Calculated properties

* N_O near the a-HfO2/a-In2O3 interface, 5.5 Å into the amorphous In2O3 from interface 1: DFT-HSE06 (remark: one site in one model; one charge is only metastable; includes a wider rearrangement of the stack; an unsure charge correction; this method missed its lab check) +5/+4 CTL referenced to the VBM of amorphous In2O3 3.12 eV